First-principles data

formula  symmetry  system  functional  remark  CBM depth below vacuum [eV]
PtHgCl6  C2/m, No. 12  2D sheet, 1 layer  vdW-DF2  -  5.6
Na2TlPS4  I-42m  (100) surface, 14.1 Å film  SOGGA  -  3.2
PbGeI4  C2/m, No. 12  2D sheet, 2 layers  rVV10  -  4.1
HfZr2S3Se3  -  neutral Zr vacancy (site 2 of 2) in a sheet, 27-atom cell  mTASK  doubtful  4.3
AuCs2H5 (1 0 0)  I4mm, No. 107  12.4 Å film  WC  -  1.5
PdGeS3  Cmc2_1, No. 36  2D sheet, 2 layers  HSE06  -  4.5
BaCaCdSb2  Cmc21  (100) surface, 7.1 Å film  PBEsol  -  3.4
MgSnO3  R3c  (11-20) surface, 10.5 Å film  r²SCAN  -  5.4
Fr5HF4  I4/m  (110) surface, 13.7 Å film  HSE06  -  0.7
AlCdSbS (11-20)  R3m, No. 160  10.6 Å film  N12  -  3.6
SrNiF4  -  (010) film, about 7 Å thick (on the ordered crystal's own axes), with Br for the outermost F  HSE12s  -  2.8
GaHgTeI  -  2D sheet  HSE06  doubtful  3.6